Simulation summary

r2SCAN molecular dynamics predicts that the recoil ejection of GaF from the surface of amorphous InGaZnO4 slab, bare before O was replaced by 2 F at 0.9 per nm² (kick along the outward normal to the group GaF as a whole with ligands that it shared with its neighbours, which has 3 Ga-O, 1 Ga-F and 1 F-In bonds to the surface and whose Ga lies 1.48 Å below the highest atom, 1.16 nm² cell at 0 K, one trajectory after a recoil of 17.18 eV) (remark: a learned potential made the glass) has an ejection angle from the surface normal as the GaFO clears the surface of 43 deg, a parallel kinetic energy E_∥ of GaFO on clearing the surface of 0.77 eV, an internal kinetic energy of GaFO at the moment of escape of 0.64 eV, a slab kinetic energy as GaFO clears the surface of 2.98 eV and a maximum displacement magnitude among slab atoms when the GaFO has just cleared the surface of 2.83 Å. r2SCAN molecular dynamics predicts that the recoil ejection of AlF from the surface of F/Al(100) at a coverage of 3.1 atoms/nm² (AlF launched as a whole with 8.665 eV along the outward normal, its Al having 3 bonds to surface F and lying 1.62 Å below the outermost atom, 1.27 nm² surface cell, T = 0 K, single trajectory) has an ejection angle from the surface normal as the AlF3 clears the surface of 44 deg, a parallel kinetic energy E_∥ of AlF3 on clearing the surface of 0.10 eV, an internal kinetic energy of AlF3 at the moment of escape of 0.28 eV, a slab kinetic energy as AlF3 clears the surface of 2.19 eV and a maximum displacement magnitude among slab atoms when the AlF3 has just cleared the surface of 1.60 Å. r2SCAN molecular dynamics gives the recoil ejection of SiI from the surface of Si(100)-(2×1), with one H on each dimer atom, then modified (H replaced by I: 3.4 per nm²) (kick along the outward normal to the group SiI as a whole, which has 3 Si-Si bonds to the surface and whose Si lies 2.27 Å below the highest atom, 1.18 nm² cell at 0 K, one trajectory after a recoil of 31.27 eV) an ejection angle from the surface normal as the Si clears the surface of 29 deg, a tangential kinetic energy of the silicon atom as it breaks free of the surface of 0.17 eV, a slab kinetic energy as the Si atom clears the surface of 0.71 eV and a maximum displacement magnitude among slab atoms when the Si recoil has just cleared the surface of 0.87 Å. r2SCAN molecular dynamics gives the recoil ejection of AlF from the surface of rearranged form of amorphous Al2O3 with F, then modified (O replaced by 2 F: 5.4 per nm²) (E_kick = 13.33 eV away from the surface along its normal, on AlF as a whole incl. bridging ligands, single run, 1 Al-O, 3 Al-F and 1 F-Al anchoring bonds, Al 2.14 Å below the topmost atom, 1.11 nm² cell, 0 K) (remark: a learned potential made the glass) an ejection angle from the surface normal as the AlF3 clears the surface of 52 deg, a parallel kinetic energy E_∥ of AlF3 on clearing the surface of 0.89 eV, an internal kinetic energy of AlF3 at the moment of escape of 1.68 eV, a slab kinetic energy as AlF3 clears the surface of 3.00 eV and a maximum displacement magnitude among slab atoms when the AlF3 has just cleared the surface of 2.12 Å.